| compound | symmetry | system | theory | remark | result |
|---|---|---|---|---|---|
| Ti2CdC | P63/mmc | r2SCAN structure | r²SCAN + SOC + Boltzmann transport with a constant relaxation time | the same calculation in r2SCAN missed its lab check on Hall coefficients for a constant mean free path; a component's sign depends on the scattering that is assumed; so anisotropic that a polycrystal's value can lie far from the mean | ordinary low-field Hall coefficient RH for B ∥ a at 295 K (negative for electrons) 6.94 ×10⁻¹⁰ m³/C; ordinary Hall coefficient R0 in the low-field limit (T = 295 K, H ∥ c, negative for electrons) -0.194 ×10⁻¹⁰ m³/C; direction-averaged initial slope dρ_H/dB of the ordinary Hall resistivity at 295 K (negative if electron-like) 4.56 ×10⁻¹⁰ m³/C |
| AuSiY | P6₃/mmc | r2SCAN-optimized geometry | r²SCAN + SOC + Boltzmann transport with a constant mean free path | the same calculation in r2SCAN missed its lab check; the mean Hall coefficient's sign depends on the scattering that is assumed | ordinary low-field Hall coefficient RH for B ∥ a at 295 K (negative for electrons) -5.17 ×10⁻¹⁰ m³/C; ordinary Hall coefficient R0 in the low-field limit (T = 295 K, H ∥ c, negative for electrons) 3.79 ×10⁻¹⁰ m³/C; direction-averaged initial slope dρ_H/dB of the ordinary Hall resistivity at 295 K (negative if electron-like) -2.18 ×10⁻¹⁰ m³/C |
| OsPTi | P6̄2m | r2SCAN-optimized geometry | PBEsol + Boltzmann transport with a constant mean free path | the same calculation in r2SCAN missed its lab check; a component's sign depends on the scattering that is assumed; so anisotropic that a polycrystal's value can lie far from the mean | ordinary low-field Hall coefficient RH for B ∥ a at 295 K (negative for electrons) 0.461 ×10⁻¹⁰ m³/C; ordinary Hall coefficient R0 in the low-field limit (T = 295 K, H ∥ c, negative for electrons) 9.54 ×10⁻¹⁰ m³/C; direction-averaged initial slope dρ_H/dB of the ordinary Hall resistivity at 295 K (negative if electron-like) 3.48 ×10⁻¹⁰ m³/C |
| Ga (gallium) | Cmcm | r²SCAN meta-GGA geometry, axes labelled b, c, a from longest to shortest | PBEsol + Boltzmann transport with a constant mean free path | the same calculation in r2SCAN missed its lab check; the lattice has imaginary phonons at 295 K in one or more functionals; the mean Hall coefficient's sign depends on the scattering that is assumed | ordinary low-field Hall coefficient RH for B ∥ a at 295 K (negative for electrons) -0.020 ×10⁻¹⁰ m³/C; ordinary RH (B ∥ b, B → 0, 295 K) 0.026 ×10⁻¹⁰ m³/C; ordinary Hall coefficient R0 in the low-field limit (T = 295 K, H ∥ c, negative for electrons) -0.348 ×10⁻¹⁰ m³/C; direction-averaged initial slope dρ_H/dB of the ordinary Hall resistivity at 295 K (negative if electron-like) -0.114 ×10⁻¹⁰ m³/C |
| B₂Ca₃Ni₇ | R3̄m | r2SCAN-optimized geometry | PBEsol + Boltzmann transport with a constant relaxation time | the same calculation in r2SCAN missed its lab check on Hall coefficients for a constant mean free path; so anisotropic that a polycrystal's value can lie far from the mean | ordinary low-field Hall coefficient RH for B ∥ a at 295 K (negative for electrons) -10.3 ×10⁻¹⁰ m³/C; ordinary Hall coefficient R0 in the low-field limit (T = 295 K, H ∥ c, negative for electrons) 5.10 ×10⁻¹⁰ m³/C; direction-averaged initial slope dρ_H/dB of the ordinary Hall resistivity at 295 K (negative if electron-like) -5.17 ×10⁻¹⁰ m³/C |
| B₂OsSc | Pnma | structure optimized with r2SCAN, axes chosen so that c > a > b | r²SCAN + SOC + Boltzmann transport with a constant relaxation time | the same calculation in r2SCAN missed its lab check on Hall coefficients for a constant mean free path | ordinary low-field Hall coefficient RH for B ∥ a at 295 K (negative for electrons) -21.0 ×10⁻¹⁰ m³/C; ordinary RH (B ∥ b, B → 0, 295 K) 4.17 ×10⁻¹⁰ m³/C; ordinary Hall coefficient R0 in the low-field limit (T = 295 K, H ∥ c, negative for electrons) -1.24 ×10⁻¹⁰ m³/C; direction-averaged initial slope dρ_H/dB of the ordinary Hall resistivity at 295 K (negative if electron-like) -6.02 ×10⁻¹⁰ m³/C |
| In₉KNi₂ | P6/mmm | r2SCAN-optimized geometry | PBEsol + Boltzmann transport with a constant mean free path | the same calculation in r2SCAN missed its lab check; a component's sign depends on the scattering that is assumed | ordinary low-field Hall coefficient RH for B ∥ a at 295 K (negative for electrons) 1.02 ×10⁻¹⁰ m³/C; ordinary Hall coefficient R0 in the low-field limit (T = 295 K, H ∥ c, negative for electrons) 0.975 ×10⁻¹⁰ m³/C; direction-averaged initial slope dρ_H/dB of the ordinary Hall resistivity at 295 K (negative if electron-like) 1.00 ×10⁻¹⁰ m³/C |
| LaNi₂B₂C (lanthanum nickel borocarbide) | I4/mmm | r2SCAN-optimized geometry | LAK + Boltzmann transport with a constant mean free path | the same calculation in r2SCAN missed its lab check; a component's sign depends on the scattering that is assumed | ordinary low-field Hall coefficient RH for B ∥ a at 295 K (negative for electrons) -1.18 ×10⁻¹⁰ m³/C; ordinary Hall coefficient R0 in the low-field limit (T = 295 K, H ∥ c, negative for electrons) 0.042 ×10⁻¹⁰ m³/C; direction-averaged initial slope dρ_H/dB of the ordinary Hall resistivity at 295 K (negative if electron-like) -0.770 ×10⁻¹⁰ m³/C |
| La₃Ni₄Si₄ | Immm | r2SCAN-relaxed structure, a < b < c | PBEsol + Boltzmann transport with a constant mean free path | the same calculation in r2SCAN missed its lab check; a component's sign depends on the scattering that is assumed | ordinary low-field Hall coefficient RH for B ∥ a at 295 K (negative for electrons) 1.48 ×10⁻¹⁰ m³/C; ordinary RH (B ∥ b, B → 0, 295 K) 1.87 ×10⁻¹⁰ m³/C; ordinary Hall coefficient R0 in the low-field limit (T = 295 K, H ∥ c, negative for electrons) -0.055 ×10⁻¹⁰ m³/C; direction-averaged initial slope dρ_H/dB of the ordinary Hall resistivity at 295 K (negative if electron-like) 1.10 ×10⁻¹⁰ m³/C |
| Pt₅SbSi | P4/mmm | r2SCAN-optimized geometry | PBEsol + Boltzmann transport with a constant mean free path | the same calculation in r2SCAN missed its lab check | ordinary low-field Hall coefficient RH for B ∥ a at 295 K (negative for electrons) -4.53 ×10⁻¹⁰ m³/C; ordinary Hall coefficient R0 in the low-field limit (T = 295 K, H ∥ c, negative for electrons) 2.27 ×10⁻¹⁰ m³/C; direction-averaged initial slope dρ_H/dB of the ordinary Hall resistivity at 295 K (negative if electron-like) -2.27 ×10⁻¹⁰ m³/C |
| hexagonal AlPdY | - | r2SCAN-optimized geometry | r²SCAN + SOC + Boltzmann transport with a constant mean free path | the same calculation in r2SCAN missed its lab check; may not be converged; so anisotropic that a polycrystal's value can lie far from the mean | ordinary low-field Hall coefficient RH for B ∥ a at 295 K (negative for electrons) 0.706 ×10⁻¹⁰ m³/C; ordinary Hall coefficient R0 in the low-field limit (T = 295 K, H ∥ c, negative for electrons) 0.498 ×10⁻¹⁰ m³/C; direction-averaged initial slope dρ_H/dB of the ordinary Hall resistivity at 295 K (negative if electron-like) 0.637 ×10⁻¹⁰ m³/C |
| CaPtP | Pmc21 | r2SCAN structure, axes a < c < b | PBEsol + Boltzmann transport with a constant relaxation time | the same calculation in r2SCAN missed its lab check on Hall coefficients for a constant mean free path; it has a gap, or nearly one, in some functional, so may be no metal; a component's sign depends on the scattering that is assumed; so anisotropic that a polycrystal's value can lie far from the mean | ordinary low-field Hall coefficient RH for B ∥ a at 295 K (negative for electrons) 95.3 ×10⁻¹⁰ m³/C; ordinary RH (B ∥ b, B → 0, 295 K) 66.3 ×10⁻¹⁰ m³/C; ordinary Hall coefficient R0 in the low-field limit (T = 295 K, H ∥ c, negative for electrons) -12.7 ×10⁻¹⁰ m³/C; direction-averaged initial slope dρ_H/dB of the ordinary Hall resistivity at 295 K (negative if electron-like) 49.6 ×10⁻¹⁰ m³/C |
| ScRu3C | Pm-3m | r2SCAN structure | PBEsol + Boltzmann transport with a constant mean free path | the same calculation in r2SCAN missed its lab check | low-field Hall coefficient R0 at T = 295 K 3.06 ×10⁻¹⁰ m³/C |
| Ba₂Nb₅O₉ | P4/mmm | r2SCAN-optimized geometry | PBEsol + Boltzmann transport with a constant relaxation time | the same calculation in r2SCAN missed its lab check on Hall coefficients for a constant mean free path; so anisotropic that a polycrystal's value can lie far from the mean | ordinary low-field Hall coefficient RH for B ∥ a at 295 K (negative for electrons) -6.41 ×10⁻¹⁰ m³/C; ordinary Hall coefficient R0 in the low-field limit (T = 295 K, H ∥ c, negative for electrons) -3.81 ×10⁻¹⁰ m³/C; direction-averaged initial slope dρ_H/dB of the ordinary Hall resistivity at 295 K (negative if electron-like) -5.54 ×10⁻¹⁰ m³/C |
| Ga₂LaNi | Cmmm | r²SCAN meta-GGA geometry, axes labelled b, c, a from longest to shortest | PBEsol + Boltzmann transport with a constant relaxation time | the same calculation in r2SCAN missed its lab check on Hall coefficients for a constant mean free path; so anisotropic that a polycrystal's value can lie far from the mean | ordinary low-field Hall coefficient RH for B ∥ a at 295 K (negative for electrons) 0.853 ×10⁻¹⁰ m³/C; ordinary RH (B ∥ b, B → 0, 295 K) 1.09 ×10⁻¹⁰ m³/C; ordinary Hall coefficient R0 in the low-field limit (T = 295 K, H ∥ c, negative for electrons) 2.58 ×10⁻¹⁰ m³/C; direction-averaged initial slope dρ_H/dB of the ordinary Hall resistivity at 295 K (negative if electron-like) 1.51 ×10⁻¹⁰ m³/C |
| HfNi₃ | R3̄m | r2SCAN-optimized geometry | LAK + Boltzmann transport with a constant mean free path | the same calculation in r2SCAN missed its lab check; the mean Hall coefficient's sign depends on the scattering that is assumed; so anisotropic that a polycrystal's value can lie far from the mean | ordinary low-field Hall coefficient RH for B ∥ a at 295 K (negative for electrons) -12.4 ×10⁻¹⁰ m³/C; ordinary Hall coefficient R0 in the low-field limit (T = 295 K, H ∥ c, negative for electrons) 20.2 ×10⁻¹⁰ m³/C; direction-averaged initial slope dρ_H/dB of the ordinary Hall resistivity at 295 K (negative if electron-like) -1.51 ×10⁻¹⁰ m³/C |
| B₄LuRh₄ | P4₂/nmc | r2SCAN-optimized geometry | r²SCAN + Boltzmann transport with a constant mean free path | this method missed its lab check | ordinary low-field Hall coefficient RH for B ∥ a at 295 K (negative for electrons) -0.378 ×10⁻¹⁰ m³/C; ordinary Hall coefficient R0 in the low-field limit (T = 295 K, H ∥ c, negative for electrons) -2.97 ×10⁻¹⁰ m³/C; direction-averaged initial slope dρ_H/dB of the ordinary Hall resistivity at 295 K (negative if electron-like) -1.24 ×10⁻¹⁰ m³/C |
| OsY₃ | Pnma | r2SCAN-optimized geometry with lattice parameters c < a < b | LAK + Boltzmann transport with a constant relaxation time | the same calculation in r2SCAN missed its lab check on Hall coefficients for a constant mean free path | ordinary low-field Hall coefficient RH for B ∥ a at 295 K (negative for electrons) -3.23 ×10⁻¹⁰ m³/C; ordinary RH (B ∥ b, B → 0, 295 K) -10.8 ×10⁻¹⁰ m³/C; ordinary Hall coefficient R0 in the low-field limit (T = 295 K, H ∥ c, negative for electrons) -0.946 ×10⁻¹⁰ m³/C; direction-averaged initial slope dρ_H/dB of the ordinary Hall resistivity at 295 K (negative if electron-like) -5.01 ×10⁻¹⁰ m³/C |
| Hf2Pd2In | P4/mbm | r2SCAN structure | r²SCAN + SOC + Boltzmann transport with a constant mean free path | the same calculation in r2SCAN missed its lab check; so anisotropic that a polycrystal's value can lie far from the mean | ordinary low-field Hall coefficient RH for B ∥ a at 295 K (negative for electrons) 0.454 ×10⁻¹⁰ m³/C; ordinary Hall coefficient R0 in the low-field limit (T = 295 K, H ∥ c, negative for electrons) 6.25 ×10⁻¹⁰ m³/C; direction-averaged initial slope dρ_H/dB of the ordinary Hall resistivity at 295 K (negative if electron-like) 2.39 ×10⁻¹⁰ m³/C |
| Cu₂HgSnTe₄ | I4̄2m | r2SCAN-optimized geometry | r²SCAN + SOC + Boltzmann transport with a constant mean free path | the same calculation in r2SCAN missed its lab check; without dispersion, so weakly bound layers or chains may lie too far apart; its Fermi surface is small, so slight doping could change this greatly; it has a gap, or nearly one, in some functional, so may be no metal | ordinary low-field Hall coefficient RH for B ∥ a at 295 K (negative for electrons) -111 ×10⁻¹⁰ m³/C; ordinary Hall coefficient R0 in the low-field limit (T = 295 K, H ∥ c, negative for electrons) -222 ×10⁻¹⁰ m³/C; direction-averaged initial slope dρ_H/dB of the ordinary Hall resistivity at 295 K (negative if electron-like) -148 ×10⁻¹⁰ m³/C |
| TaCr2 | P63/mmc | r2SCAN structure | LAK + Boltzmann transport with a constant relaxation time | the same calculation in r2SCAN missed its lab check on Hall coefficients for a constant mean free path; the mean Hall coefficient's sign depends on the scattering that is assumed | ordinary low-field Hall coefficient RH for B ∥ a at 295 K (negative for electrons) 0.071 ×10⁻¹⁰ m³/C; ordinary Hall coefficient R0 in the low-field limit (T = 295 K, H ∥ c, negative for electrons) 4.59 ×10⁻¹⁰ m³/C; direction-averaged initial slope dρ_H/dB of the ordinary Hall resistivity at 295 K (negative if electron-like) 1.58 ×10⁻¹⁰ m³/C |
| LuNaO₈Pd₆ | Pm3̄ | r2SCAN-optimized geometry | PBEsol + Boltzmann transport with a constant mean free path | the same calculation in r2SCAN missed its lab check; it has a gap, or nearly one, in some functional, so may be no metal | low-field Hall coefficient R0 at T = 295 K 0.997 ×10⁻¹⁰ m³/C |
| NaCl-type scandium bismuthide | - | r2SCAN-optimized geometry | LAK + Boltzmann transport with a constant relaxation time | the same calculation in r2SCAN missed its lab check on Hall coefficients for a constant mean free path; without dispersion, so weakly bound layers or chains may lie too far apart; the mean Hall coefficient's sign depends on the scattering that is assumed | low-field Hall coefficient R0 at T = 295 K 11.8 ×10⁻¹⁰ m³/C |
| titanium tin carbide MAX phase | P6₃/mmc | r2SCAN-optimized geometry | LAK + Boltzmann transport with a constant relaxation time | the same calculation in r2SCAN missed its lab check on Hall coefficients for a constant mean free path; so anisotropic that a polycrystal's value can lie far from the mean | ordinary low-field Hall coefficient RH for B ∥ a at 295 K (negative for electrons) -3.79 ×10⁻¹⁰ m³/C; ordinary Hall coefficient R0 in the low-field limit (T = 295 K, H ∥ c, negative for electrons) -1.15 ×10⁻¹⁰ m³/C; direction-averaged initial slope dρ_H/dB of the ordinary Hall resistivity at 295 K (negative if electron-like) -2.91 ×10⁻¹⁰ m³/C |
| L12 Ga₃Lu | - | r2SCAN-optimized geometry | r²SCAN + Boltzmann transport with a constant mean free path | this method missed its lab check | low-field Hall coefficient R0 at T = 295 K -0.330 ×10⁻¹⁰ m³/C |
| P₂Ru₂Y | I4/mmm | r2SCAN-optimized geometry | r²SCAN + SOC + Boltzmann transport with a constant relaxation time | the same calculation in r2SCAN missed its lab check on Hall coefficients for a constant mean free path | ordinary low-field Hall coefficient RH for B ∥ a at 295 K (negative for electrons) 5.17 ×10⁻¹⁰ m³/C; ordinary Hall coefficient R0 in the low-field limit (T = 295 K, H ∥ c, negative for electrons) 2.52 ×10⁻¹⁰ m³/C; direction-averaged initial slope dρ_H/dB of the ordinary Hall resistivity at 295 K (negative if electron-like) 4.29 ×10⁻¹⁰ m³/C |
| LaMg2Cu9 | P63/mmc | r2SCAN structure | PBEsol + Boltzmann transport with a constant relaxation time | the same calculation in r2SCAN missed its lab check on Hall coefficients for a constant mean free path | ordinary low-field Hall coefficient RH for B ∥ a at 295 K (negative for electrons) 3.88 ×10⁻¹⁰ m³/C; ordinary Hall coefficient R0 in the low-field limit (T = 295 K, H ∥ c, negative for electrons) -4.31 ×10⁻¹⁰ m³/C; direction-averaged initial slope dρ_H/dB of the ordinary Hall resistivity at 295 K (negative if electron-like) 1.15 ×10⁻¹⁰ m³/C |
| Sr3Ir4Sn4 | I-43m | r2SCAN structure | HSE06 + Boltzmann transport with a constant mean free path | the same calculation in r2SCAN missed its lab check; the mean Hall coefficient's sign depends on the scattering that is assumed | low-field Hall coefficient R0 at T = 295 K -1.15 ×10⁻¹⁰ m³/C |
| Ge₂NiY | Cmcm | r²SCAN meta-GGA geometry, axes labelled b, c, a from longest to shortest | PBEsol + Boltzmann transport with a constant mean free path | the same calculation in r2SCAN missed its lab check; a component's sign depends on the scattering that is assumed | ordinary low-field Hall coefficient RH for B ∥ a at 295 K (negative for electrons) 5.26 ×10⁻¹⁰ m³/C; ordinary RH (B ∥ b, B → 0, 295 K) 2.00 ×10⁻¹⁰ m³/C; ordinary Hall coefficient R0 in the low-field limit (T = 295 K, H ∥ c, negative for electrons) 0.180 ×10⁻¹⁰ m³/C; direction-averaged initial slope dρ_H/dB of the ordinary Hall resistivity at 295 K (negative if electron-like) 2.48 ×10⁻¹⁰ m³/C |
| L12 Pt₃Ti | Pm3̄m | r2SCAN-optimized geometry | r²SCAN + SOC + Boltzmann transport with a constant mean free path | the same calculation in r2SCAN missed its lab check; the mean Hall coefficient's sign depends on the scattering that is assumed; may not be converged | low-field Hall coefficient R0 at T = 295 K -8.60 ×10⁻¹⁰ m³/C |
| Fe3Al2Si4 | Cmcm | r2SCAN structure, axes a < c < b | PBEsol + Boltzmann transport with a constant relaxation time | the same calculation in r2SCAN missed its lab check on Hall coefficients for a constant mean free path; so anisotropic that a polycrystal's value can lie far from the mean | ordinary low-field Hall coefficient RH for B ∥ a at 295 K (negative for electrons) 45.8 ×10⁻¹⁰ m³/C; ordinary RH (B ∥ b, B → 0, 295 K) 5.22 ×10⁻¹⁰ m³/C; ordinary Hall coefficient R0 in the low-field limit (T = 295 K, H ∥ c, negative for electrons) 5.58 ×10⁻¹⁰ m³/C; direction-averaged initial slope dρ_H/dB of the ordinary Hall resistivity at 295 K (negative if electron-like) 18.9 ×10⁻¹⁰ m³/C |
| Nb₃Si | I4̄ | r2SCAN-optimized geometry | r²SCAN + SOC + Boltzmann transport with a constant relaxation time | the same calculation in r2SCAN missed its lab check on Hall coefficients for a constant mean free path; a component's sign depends on the scattering that is assumed | ordinary low-field Hall coefficient RH for B ∥ a at 295 K (negative for electrons) -2.23 ×10⁻¹⁰ m³/C; ordinary Hall coefficient R0 in the low-field limit (T = 295 K, H ∥ c, negative for electrons) 6.24 ×10⁻¹⁰ m³/C; direction-averaged initial slope dρ_H/dB of the ordinary Hall resistivity at 295 K (negative if electron-like) 0.590 ×10⁻¹⁰ m³/C |